DFT results

Calculations on the gas-phase ion-pair formation e⁻ + GaMe(OiPr) → Ga(OiPr)⁺ + CH3⁻ + e⁻ with CCSD(T)//ωB97X-D3(BJ) (remark: not checked against measurements) yield a thermochemical threshold E$_{th}$(0 K) of 9.77 eV.
Calculations on the gas-phase DEA pathway from AlCl3(NH3) to Cl plus an AlCl2(NH3)⁻ ion consisting of weakly bound subunits with r²SCAN-D4//ωB97X-D3(BJ) (remark: not checked against measurements) yield a thermochemical threshold E$_{th}$(0 K) of 4.12 eV.
Calculations on the gas-phase ion-pair formation e⁻ + AlCl2(dmae) → AlCl2⁻ + dmae⁺ (rearranged) + e⁻ (dmae: 2-dimethylaminoethoxo) with ωB97M-V//ωB97X-D3(BJ) (remark: not checked against measurements) yield a thermochemical threshold E$_{th}$(0 K) of 8.61 eV.
With PBE0-D3(BJ)//ωB97X-D3(BJ), we obtain for the gas-phase dissociative ionization e⁻ + WF5(NCO) → WF4(NCO) + F⁺ + 2 e⁻ (remark: not checked against measurements) a thermochemical threshold E$_{th}$(0 K) of 22.20 eV.
Calculations on the gas-phase DEA pathway from IrCl2(NH2) to the fragment anion NH2⁻ and its neutral counterpart IrCl2 with B2GP-PLYP-D3(BJ)//ωB97X-D3(BJ) (remark: not checked against measurements) yield a thermochemical threshold E$_{th}$(0 K) of 2.21 eV.
Calculations on the gas-phase dissociative ionization e⁻ + AlMe2F → AlMe2⁺ + F + 2 e⁻ with PBE0-D3(BJ)//ωB97X-D3(BJ) (remark: not checked against measurements) yield a thermochemical threshold E$_{th}$(0 K) of 12.85 eV.
Calculations on the gas-phase dissociative ionization e⁻ + Htriaz → (CH3)2CHNHNNC(CH3)2⁺ + H + 2 e⁻ (parent molecule: 1,3-diisopropyltriazene) with ωB97M-V//ωB97X-D3(BJ) yield a thermochemical threshold E$_{th}$(0 K) of 9.27 eV.
Calculations on the gas-phase ion-pair formation e⁻ + Bi(NMe2)3 → Bi(NMe2)2⁺ + NMe2⁻ + e⁻ with r²SCAN-D4//ωB97X-D3(BJ) (remark: not checked against measurements) yield a thermochemical threshold E$_{th}$(0 K) of 7.38 eV.
Calculations on the gas-phase dissociative ionization e⁻ + AsCl2(NEtMe) → AsCl2 + NEtMe⁺ (rearranged) + 2 e⁻ with CCSD(T)//ωB97X-D3(BJ) (remark: not checked against measurements) yield a thermochemical threshold E$_{th}$(0 K) of 7.86 eV.
With ωB97M-V//ωB97X-D3(BJ), we obtain for the gas-phase DEA reaction e⁻ + ZnF → Zn + F⁻ (remark: not checked against measurements) a thermochemical threshold E$_{th}$(0 K) of -0.45 eV.
With B2GP-PLYP-D3(BJ)//ωB97X-D3(BJ), we obtain for the gas-phase dissociative electron attachment e⁻ + InMe2(hfac) → InMe(hfac) + CH3⁻ (hfac: hexafluoroacetylacetonato) (remark: not checked against measurements) a thermochemical threshold E$_{th}$(0 K) of 2.81 eV.
Calculations on the F⁻ + TaF$_3$(NCO)⁺ ion-pair channel of gas-phase TaF$_4$(NCO) under electron impact with PBE0-D3(BJ)//ωB97X-D3(BJ) (remark: not checked against measurements) yield a thermochemical threshold E$_{th}$(0 K) of 9.74 eV.